Computed values

When ZnBe₃O₄ [Amm2, no. 38] (+2.25% [010] uniaxial strain) is calculated with r2SCAN meta-GGA, the hole effective mass (harmonic mean over directions) is 1.367 m0.
We ran r2SCAN meta-GGA on HgRb₂F₄ [I4/mmm, no. 139] (at a pressure of 1 GPa) and found that its hole effective mass (harmonic mean over directions) is 0.833 m0.
We ran DFT-LDA on Hg₃Zn₃BeS₇ [R3m, no. 160] and found that its hole effective mass (harmonic mean over directions) is 0.207 m0.
We ran r²SCAN+D3(BJ) on FeOCl-type ZrNBr ((001) biaxial strain, ε = +1.6%) (remark: doubtful) and found that its hole effective mass (harmonic mean over directions) is 0.692 m0 and its E_strained − E_unstrained is 6.609 meV/atom.
When ordered Hf₀.₅Zr₀.₅O₂ [P4̄m2, no. 115] (+1% [001] uniaxial strain) is calculated with WC, the hole effective mass (harmonic mean over directions) is 1.269 m0.
We ran DFT (PBEsol) on LiBSiS₄ [I4̄, no. 82] and found that its hole effective mass (harmonic mean over directions) is 0.605 m0, its G_H is 24.99 GPa, its polycrystalline Young's modulus (Hill) is 63.94 GPa, its elastic constant C11 is 82.69 GPa and its elastic constant C12 is 17.64 GPa.
We ran DFT (PBE) on SnGeSi₄N₈ [Pm, no. 6] (remark: doubtful) and found that its hole effective mass (harmonic mean over directions) is 1.450 m0.
We ran DFT (PBE) on HfSi₅C₆ [Pm, no. 6] (remark: doubtful) and found that its hole effective mass (harmonic mean over directions) is 1.012 m0.
When Ti₂LuNaO₆ [Amm2, no. 38] is calculated with AM05, the hole effective mass (harmonic mean over directions) is 1.530 m0.
We ran DFT-LDA on CdMg4O5 [I-4m2] (-2.4% biaxial strain in the (001) plane, other dimensions held) (remark: doubtful) and found that its hole effective mass (harmonic mean over directions) is 1.371 m0.
We ran DFT (PBE) on TiZnTl₂S₄ [C2/m, no. 12] (+1.5% shear deformation between [100] and [010]) and found that its hole effective mass (harmonic mean over directions) is 0.558 m0, its E_strained − E_unstrained is 0.332 meV/atom and its tangential stress is 0.330 GPa.
When ZnTe [P6₃mc, no. 186] (+0.75% [112̄0] uniaxial strain) is calculated with DFT (PBE), the hole effective mass (harmonic mean over directions) is 0.211 m0, the E_strained − E_unstrained is 0.251 meV/atom and the uniaxial stress (tension positive) is 0.344 GPa. Experiment gives unstrained ZnTe (F-43m) a hole mass of 0.65 m_e (298 K).
When ordered AlTe₀.₅Se₀.₅ [R3m, no. 160] is calculated with DFT-LDA, the hole effective mass (harmonic mean over directions) is 0.306 m0, the G_H is 16.79 GPa, the polycrystalline Young's modulus (Hill) is 42.17 GPa, the elastic constant C11 is 86.94 GPa and the elastic constant C12 is 22.45 GPa.
We ran DFT (PBEsol) on Ga3AlO6 [Cm] (-0.5% biaxial strain in the (001) plane) and found that its hole effective mass (harmonic mean over directions) is 3.073 m0, its E_strained − E_unstrained is 0.630 meV/atom and its ⟨σ_∥⟩ (tension positive) is -1.653 GPa.
We ran rSCAN on ordered Sc₀.₅Al₀.₅N [R3̄m, no. 166] (+3% strain along the [112̄0] axis, no transverse cell relaxation) and found that its hole effective mass (harmonic mean over directions) is 0.479 m0, its E_strained − E_unstrained is 12.24 meV/atom and its uniaxial stress (tension positive) is 13.30 GPa.
When Ba3VMnO8 [R3m] is calculated with DFT (PBEsol), the hole effective mass (harmonic mean over directions) is 3.734 m0 and the largest local magnetic moment (spin contribution) is 1.575 Bohr magnetons.